MgGeN2 (magnesium germanium nitride) (I-42d) by r2SCAN+rVV10 => magnetic moment 0.00 μB per atom
YAg3Zn2 (P6/mmm) by DFT-r2SCAN => magnetic moment 0.00 μB per atom
AuGaSn (P213) by r2SCAN+rVV10 => magnetic moment 0.00 μB per atom
LaY2Ge (Cmcm) by DFT-r2SCAN => magnetic moment 0.57 μB per atom
RbTi2SbO6 (Amm2) by DFT (LDA) => magnetic moment 0.00 μB per atom
antifluorite potassium hexachloroplatinate by r2SCAN+rVV10 => magnetic moment 0.00 μB per atom
Li2TiO3 (lithium metatitanate) (Imm2) by DFT-HSE06 => magnetic moment 0.00 μB per atom
LiInBi2 (P4/mmm) by r2SCAN+rVV10 => magnetic moment 0.00 μB per atom
BaMo2N4 (I422) by DFT-r2SCAN => magnetic moment 0.00 μB per atom
LaIn3O6 (R3) by DFT-HSE06 => magnetic moment 0.00 μB per atom
Li2MgAs (F-43m) by DFT-PBE => magnetic moment 0.00 μB per atom
KCu4AsS4 (P21) by DFT-r2SCAN => magnetic moment 0.00 μB per atom
Li2AgAlB4 (R-3m) by r2SCAN+rVV10 => magnetic moment 0.00 μB per atom
CuTi2N3 (R-3m) by DFT-r2SCAN => magnetic moment 0.00 μB per atom
NbZnAl2 (P4/mmm) by DFT-r2SCAN => magnetic moment 0.00 μB per atom
ordered Ba0.5Ca0.5TiN2 (P4mm) by DFT-r2SCAN => magnetic moment 0.00 μB per atom
HoAgPF (P4/nmm) by DFT-r2SCAN (remark: 4f moments left out) => magnetic moment 0.00 μB per atom
K2HfF6 (potassium hexafluorohafnate) (P-3m1) by DFT-r2SCAN => magnetic moment 0.00 μB per atom
ZrTc (Pm-3m) by DFT-r2SCAN => magnetic moment 0.00 μB per atom
Li3Sc(BO3)2 (P1) by DFT-HSE06 => magnetic moment 0.00 μB per atom
TiSnO4 (P2/c) by DFT-r2SCAN => magnetic moment 0.00 μB per atom
Tl3AlF6 (Fm-3m) by DFT-HSE06 => magnetic moment 0.00 μB per atom
ordered Zn2Ga0.5Al0.5 (P63/mmc) by DFT-PBEsol => magnetic moment 0.00 μB per atom
FeNiBe3 (Cmcm) by DFT-r2SCAN => magnetic moment 0.00 μB per atom